OH-terminated disordered RuO$_2$ layer on Ru(0001) at 3.8 OH/nm², modelling native ruthenium oxide, reaction O-H* + Ru(tmm)(CO)3 → O-Ru(CO)3(tmm·H)* (Ru(tmm)(CO)3 = tricarbonyl(trimethylenemethane)ruthenium) at a full inhibitor layer of acetylacetone (enol) (bound by Hacac + OH* → C5H7O2* + H2O; 2.5 per nm²), 1.57 nm² cell, gas at 10 Pa by transition-state theory on optB88-vdW//r²SCAN+rVV10 (remark: not checked against measurements; its electronic state is in doubt; one patch of a glass that a learned potential made; the product can fall back, so it assumes a further step that takes 1 s; with estimated vibrations) → log10 of the net turnover frequency in s⁻¹ at 150 °C, neglecting competing reactions -14.8, log10 of the net turnover frequency in s⁻¹ at 250 °C, neglecting competing reactions -14.6, log10 of the net turnover frequency in s⁻¹ at 350 °C, neglecting competing reactions -14.5
Si0.5Ge0.5(100)-(2×1), with one H on each dimer atom, reaction Si-H* + SiH3Cl → Si-SiH3* + HCl, 1.22 nm² cell, gas at 10 Pa by transition-state theory on optB88-vdW//r²SCAN+rVV10 (remark: r2SCAN+rVV10 missed its lab check on sticking probabilities; one random arrangement of the alloy; with estimated vibrations) → log10 of the rate constant from the adsorbed state in s⁻¹ at 250 °C -3.6
a-HfO$_2$ with a surface OH coverage of 6.7 per nm², reaction [C8H17O3P]H* + Hf(NMe2)4 → [C8H17O3P]Hf(NMe2)3* + HNMe2 (Hf(NMe2)4 = tetrakis(dimethylamido)hafnium) at a full inhibitor layer of octylphosphonic acid (bound by OctPO3H2 + OH* → PC8H17O3* + H* + H2O; 5.0 per nm²), less one molecule per cell,, 1.19 nm² cell, gas at 10 Pa by transition-state theory on ωB97M-V//r²SCAN+rVV10 (remark: not checked against measurements; from a constrained structure, not a true saddle; one patch of a glass that a learned potential made; the final products' energy is unknown; the reference layer relaxed to a lower form; with estimated vibrations) → log10 of the net turnover frequency in s⁻¹ at 150 °C, neglecting competing reactions -48.8, log10 of the net turnover frequency in s⁻¹ at 250 °C, neglecting competing reactions -40.9, log10 of the net turnover frequency in s⁻¹ at 350 °C, neglecting competing reactions -35.6
amorphous SiO2 with 4.1 OH per nm², reaction O-[C3H9Si]* + AlHMe2 → O-AlHMe* + [C3H9Si]Me (AlHMe2 = hydridodimethylaluminium) at a full inhibitor layer of (dimethylamino)trimethylsilane (bound by SiMe3(NMe2) + H* → SiC3H9* + C2H7N; 2.8 per nm²), less one molecule per cell,, 1.45 nm² cell by ωB97M-V//r²SCAN+rVV10 (remark: not checked against measurements; one patch of a glass that a learned potential made; the slab has a lower form) → energy of the transition state with respect to the separated reactants 0.64 eV, activation energy E$_a$ referenced to the adsorbed state 1.62 eV, final-state energy with products adsorbed, relative to reactants at infinite separation -0.47 eV, ΔE, separated reactants → separated products -0.42 eV
a-WO$_3$ surface (4.1 OH nm⁻²) representing the native oxide of tungsten, reaction O-H* + MoO2Cl2 → O-MoO2Cl* + HCl at a full inhibitor layer of butylphosphonic acid (bound by BuPO3H2 + OH* → PC4H10O3* + H2O; 1.4 per nm²), 1.46 nm² cell, gas at 10 Pa by transition-state theory on HSE06-D3(BJ)//r²SCAN+rVV10 (remark: not checked against measurements; an unconfirmed saddle; one patch of a glass that a learned potential made; with estimated vibrations) → log10 of the net turnover frequency in s⁻¹ at 250 °C, neglecting competing reactions 1.8, log10 of the net turnover frequency in s⁻¹ at 400 °C, neglecting competing reactions 1.2, log10 of the net turnover frequency in s⁻¹ at 550 °C, neglecting competing reactions 0.8
clean W(110), reaction C6H6N* + H2O → aniline + OH* at a full inhibitor layer of aniline (bound by aniline → C6H6N* + ½ H2; 2.7 per nm²), 1.48 nm² cell, gas at 10 Pa by transition-state theory on optB88-vdW//r²SCAN+rVV10 (remark: r2SCAN+rVV10 missed its lab check on layers' densities and losses) → activation energy for reaction out of the adsorbed state from the Arrhenius equation at 250 °C 0.38 eV, log10 of the rate constant from the adsorbed state in s⁻¹ at 250 °C 7.4, log10 k$_r$ (reverse reaction, k$_r$ in s⁻¹) at 250 °C 5.3, Arrhenius desorption energy E$_{des}$ of the gaseous product, T = 250 °C 2.08 eV, log10(k$_{des}$/s⁻¹) of the gaseous product at 250 °C -0.1, log10 of the fraction of impinging molecules that react at 250 °C -10.6
amorphous TiO2 with 4.1 OH per nm², carrying the product of O-H* + Ru(chd)(CO)3 → O-Ru(CO)3(chd·H)*, reaction Ru(CO)3(chd·H)* + H2 → RuH(CO)3* + chd·H2, 1.46 nm² cell by HSE06-D3(BJ)//r²SCAN+rVV10 (remark: not checked against measurements; one patch of a glass that a learned potential made) → activation energy E$_a$ referenced to the adsorbed state 0.96 eV, energy of the transition state with respect to the separated reactants 0.82 eV, final-state energy with products adsorbed, relative to reactants at infinite separation 0.04 eV, ΔE, separated reactants → separated products 0.86 eV, reaction energy between isolated reactants and isolated products, surface annealed 0.28 eV, desorption energy of the gaseous by-product 0.82 eV
H-terminated Ru(0001) with one H atom in every fcc hollow, reaction MoOCl4 → MoCl4* + O*, 1.01 nm² cell by r²SCAN+rVV10 (remark: not checked against measurements) → reaction energy from the separated reactants to the adsorbed products, with the surface annealed 0.14 eV
clean Cu(111), TiI4 adsorbed, 0.88 nm² cell by r²SCAN+rVV10 → molecular ΔE$_{ads}$ (negative for binding) -3.23 eV
amorphous MoO$_3$ surface bearing 4.1 OH groups per square nanometer, a model of the native oxide on Mo metal, reaction O-H* + MoCl5 → O-MoCl4* + HCl at a full inhibitor layer of acetic acid (bound by AcOH + OH* → C2H3O2* + H2O; 4.1 per nm²), less one molecule per cell,, 1.46 nm² cell by rev-vdW-DF2//r²SCAN+rVV10 (remark: not checked against measurements; a structure isn't fully relaxed; from a constrained structure, not a true saddle; one patch of a glass that a learned potential made; the products lie above the transition state; the reference layer relaxed to a lower form) → energy of the transition state with respect to the separated reactants -0.44 eV, TS energy on the inhibited surface relative to that on the uninhibited surface, each at its best site -0.23 eV
rutile SnO$_2$(110) with 4.7 nm⁻² terminal OH and 4.7 nm⁻² bridging OH, bis(ethylcyclopentadienyl)ruthenium adsorbed on a full inhibitor layer of (dimethylamino)trimethylsilane (bound by SiMe3(NMe2) + H* → SiC3H9* + C2H7N; 2.3 per nm²), 1.29 nm² cell by r²SCAN+rVV10 (remark: not checked against measurements; sensitive to the slab's thickness) → molecular ΔE$_{ads}$ (negative for binding) -0.51 eV
wz-CoO(0001) with 5.7 bridging OH nm⁻², as a model of the native oxide on cobalt, reaction O-H* + Ru(tmm)(CO)3 → O-Ru(CO)3(tmm·H)* (Ru(tmm)(CO)3 = tricarbonyl(trimethylenemethane)ruthenium) at a full inhibitor layer of butanethiol (bound by BuSH + OH* → C4H9S* + H2O; 5.7 per nm²), less one molecule per cell,, 1.40 nm² cell by rev-vdW-DF2//r²SCAN+rVV10 (remark: not checked against measurements; other bonds change too; this method nearly closes the oxide's gap) → final-state energy with products adsorbed, relative to reactants at infinite separation 1.37 eV
Si(100)-(2×1), with one H on each dimer atom, carrying the product of Si-H* + Mo(NMe2)4 → Si-Mo(NMe2)3* + HNMe2, reaction Mo(NMe2)3* + H2 → MoH(NMe2)2* + HNMe2, 1.18 nm² cell, gas at 10 Pa by transition-state theory on optB88-vdW//r²SCAN+rVV10 (remark: not checked against measurements; a lower path may exist; the precursor's own reaction is doubtful) → log10 of the net turnover frequency in s⁻¹ at 150 °C, neglecting competing reactions -8.7, log10 of the net turnover frequency in s⁻¹ at 250 °C, neglecting competing reactions -6.5, log10 of the net turnover frequency in s⁻¹ at 350 °C, neglecting competing reactions -5.0, log10 of the net turnover frequency in s⁻¹ at 450 °C, neglecting competing reactions -3.9
clean CoSi$_2$(111) surface with Si-Co-Si trilayer termination, reaction [C6H6N]* + MoCl5 → Cl* + [C6H6N]MoCl4 at a full inhibitor layer of aniline (bound by aniline → C6H6N* + H*; 3.6 per nm²), 1.10 nm² cell by r²SCAN+rVV10 (remark: an unconfirmed saddle) → QTAIM charge of the reacting Si atom at the transition state 0.86 e, QTAIM charge of the reacting N atom at the transition state -1.47 e, QTAIM charge of the reacting Mo atom at the transition state 1.78 e, QTAIM charge of the reacting Cl atom at the transition state -0.72 e
hydroxylated hexagonal La2O3(0001), with 10.0 OH per nm², tricarbonyl(trimethylenemethane)ruthenium adsorbed on a full inhibitor layer of butanethiol (bound by BuSH + OH* → C4H9S* + H2O; 5.8 per nm²), less one molecule per cell,, 1.20 nm² cell, gas at 10 Pa by transition-state theory on r²SCAN+rVV10 (remark: not checked against measurements; the slab has a lower form; the surface has many forms, and lower ones may exist; with estimated vibrations) → log10(θ) at adsorption-desorption equilibrium for the intact molecule, 250 °C, reactions ignored -8.4
clean TiN (100) facet, reaction [C5H7O2]* + Mo(cht)(CO)3 → [C5H7O2]Mo(cht)(CO)2* + CO (Mo(cht)(CO)3 = tricarbonyl(cycloheptatriene)molybdenum) at a full inhibitor layer of acetylacetone (enol) (bound by Hacac → C5H7O2* + ½ H2; 3.4 per nm²), less one molecule per cell,, 1.78 nm² cell by rev-vdW-DF2//r²SCAN+rVV10 (remark: not checked against measurements; a spectator ligand has slipped on or left its metal) → energy of the transition state with respect to the separated reactants 1.43 eV, activation energy E$_a$ referenced to the adsorbed state 1.68 eV, final-state energy with products adsorbed, relative to reactants at infinite separation 0.84 eV, ΔE, separated reactants → separated products 1.58 eV
clean Ir(111), reaction HfCp(NMe2)3 → C11H22HfN3* + H* (by C-H scission; HfCp(NMe2)3 = (cyclopentadienyl)tris(dimethylamido)hafnium), 1.02 nm² cell, gas at 10 Pa by transition-state theory on rev-vdW-DF2//r²SCAN+rVV10 (remark: this method missed its lab check on sticking probabilities; assumes that the H is carried off; crowded by its periodic images; the adsorbed molecule has a nearly broken bond) → log10 of the net turnover frequency in s⁻¹ at 150 °C, neglecting competing reactions 3.0, log10 of the net turnover frequency in s⁻¹ at 250 °C, neglecting competing reactions 4.0, log10 of the net turnover frequency in s⁻¹ at 350 °C, neglecting competing reactions 4.0, log10 of the net turnover frequency in s⁻¹ at 450 °C, neglecting competing reactions 4.0
bare Mo(110), reaction Si(NCO)4 → Si(NCO)3* + NCO* at a full inhibitor layer of butanethiol (bound by BuSH → C4H9S* + ½ H2; 5.9 per nm²), 1.54 nm² cell by rev-vdW-DF2//r²SCAN+rVV10 (remark: not checked against measurements; the inhibitors move aside, over an unknown barrier) → final-state energy with products adsorbed, relative to reactants at infinite separation 0.10 eV
amorphous Si$_2$N$_2$O functionalized with NH$_2$ at 1.7/nm², OH at 3.4/nm² and NH at 3.4/nm², reaction N-H* + Hf(NMe2)4 → N-Hf(NMe2)3* + HNMe2 (Hf(NMe2)4 = tetrakis(dimethylamido)hafnium) at a full inhibitor layer of (dimethylamino)trimethylsilane (bound by SiMe3(NMe2) + H* → SiC3H9* + C2H7N; 2.5 per nm²), less one molecule per cell,, 1.18 nm² cell, gas at 10 Pa by transition-state theory on HSE06-D3(BJ)//r²SCAN+rVV10 (remark: not checked against measurements; its edge-sharing tetrahedra may be unusually reactive; one patch of a glass that a learned potential made; the slab has a lower form; with estimated vibrations) → log10 of the rate constant from the adsorbed state in s⁻¹ at 250 °C -8.6
β-Si3N4(0001) with 6.0 OH and 6.0 NH per nm², carrying the product of O-H* + Ru(cymene)(chd) → O-Ru(cymene)(chd·H)*, reaction Ru(cymene)(chd·H)* + H2 → RuH(cymene)(chd·H)* + H* (with that H on an atom that held the fragment), 1.50 nm² cell, gas at 10 Pa by transition-state theory on r²SCAN+rVV10 (remark: not checked against measurements; a lower path may exist; the slab has a lower form; with estimated vibrations) → base-10 logarithm of the Arrhenius A factor for reaction from the adsorbed precursor state in s⁻¹ at 250 °C 13.2, log10 of the rate constant from the adsorbed state in s⁻¹ at 250 °C 2.1